Calculated properties

Mg2ZnO3 [P-6m2] / SevenNet-0 (machine-learned potential) / V/N: 11.5 Å³/atom
C2Ge2Si3Sn [Pmm2, orthorhombic], under biaxial strain of +1% in the (001) plane / GFN1-xTB (tight binding) (remark: doubtful: it relaxed to a cell whose proportions differ from the given one's by over 8%) / V/N: 16.7 Å³/atom